Simulation summary

At the r2SCAN+rVV10 level, tetragonal Mn2Au(001) on trirutile Bi2MgO6(100) (remark: this method failed a lab check: work of separation) shows a work of separation of 5.86 J/m². At the r2SCAN+rVV10 with HSE06 band edges level, a cubic Sc2O3(100)/cubic PbSe(100) stack shows a valence offset (film less substrate) of -2.99 eV and a conduction offset (film less substrate) of 2.39 eV. At the r2SCAN+rVV10 level, tetragonal InGaSb2(112) [zincblende (110)] on monoclinic BaBiO3(111) shows a work of separation of 1.37 J/m², a shortest distance across of 1.84 Å and an interface dipole of 0.236 eV. At the r2SCAN+rVV10 level, trigonal Co2AlSi2(11-20) on hexagonal InGaO3(10-12), coincidence cell 3 shows a shortest distance across of 1.69 Å and an interface dipole of -0.664 eV. At the r2SCAN+rVV10 with HSE06 band edges level, Pm-3m PrMg(111) on R-3m Sr3V2O8(0001) (remark: this method failed a lab check: a barrier's change between two metals on one substrate; 4f levels left out) shows an electron barrier of 0.557 eV and a hole barrier of 4.68 eV. At the r2SCAN+rVV10 level, hexagonal PtSn(10-10) on tetragonal YB4(100) shows a work of separation of 2.05 J/m², a shortest distance across of 2.19 Å and a contact potential of 0.815 eV. At the r2SCAN meta-GGA level, the (10-14) surface of YZnGe (space group P63/mmc) shows a work function of 3.95 eV. According to r2SCAN+rVV10 with HSE06 band edges, P6/mmm LaCu2(0001) on Fm-3m Li2O(111) (remark: this method failed a lab check: a barrier's change between two metals on one substrate) has an electron barrier of 3.84 eV and a hole barrier of 2.83 eV. According to r2SCAN+rVV10, a vertical BN/Mo0.25W0.75Te2 heterostructure of monolayers has a binding energy of 16.3 meV/Å², a spacing of 3.74 Å and an interface dipole of -0.169 eV. At the HSE06 + spin-orbit coupling level, the Si0.5Ge0.5/Si0.75Ge0.25 heterojunction grown on Si0.75Ge0.25(001) shows an electron barrier from the first layer into the second of -0.136 eV, a hole barrier from the first layer into the second of 0.254 eV, a calculated first layer's gap of 0.902 eV and a calculated second layer's gap of 1.02 eV. At the dielectric-dependent PBE0 level, the amorphous AlScO3/4H-SiC interface (remark: a learned potential made the glass) shows a calculated insulator gap of 6.53 eV. According to r2SCAN+rVV10 with HSE06 band edges, Cu(111) on Mg-ended KMgF3(001) (cubic perovskite structure) has an electron barrier of 5.00 eV.